{"formula": "Ni2Co3Fe2", "sg": "R3m, #160", "case": "(11-20) facet, film thickness 4.9 Å", "xc": "r2SCAN+rVV10", "electron work function [eV]": 4.4}
{"formula": "CrMn2Al", "sg": "P4/mmm", "case": "(110) surface, 6.0 Å film", "xc": "PBEsol+DMFT", "largest long-lived d-shell local moment in the paramagnetic state [Bohr magnetons]": 1.709, "largest instantaneous d-shell magnetic moment [Bohr magnetons]": 2.604, "mass enhancement factor": 2.790}
{"formula": "HfTe4", "sg": "P4/mcc, #124", "xc": "LDA", "remark": "doubtful: it includes the strain energy of another functional's geometry", "heat of formation [eV/atom]": -0.5}
{"formula": "AgRuCa2O6", "sg": "R3, #146", "xc": "LDA", "calculated E_gap (HOMO-LUMO) [eV]": 0.000}
{"formula": "Au2Ni4ZrHf3", "sg": "Amm2, #38", "xc": "PBEsol", "atomic volume [Å³ per atom]": 16}
{"formula": "Ga7Cu2Y3", "sg": "R-3m, #166", "xc": "HSE06", "average DOS within approximately ±0.4 eV of the Fermi level [states/eV per atom]": 0.276}
{"formula": "Co2PtSi2", "case": "(100) film, about 13 Å thick (on the ordered crystal's own axes), with Ni for the outermost Co", "xc": "r²SCAN", "electron work function [eV]": 5.1}
{"formula": "Al2InZn2", "sg": "I4/mmm, #139", "xc": "HSE06", "average DOS within approximately ±0.2 eV of the Fermi level [states/eV per atom]": 0.220}